Computed values

PBE0-D3(BJ)//ωB97X-D3(BJ) gives the gas-phase dissociative ionization e⁻ + AlMe2(NHtBu) → AlMe(NHtBu) + CH3⁺ + 2 e⁻ (remark: not checked against measurements) a thermochemical threshold energy at 0 K of 13.37 eV.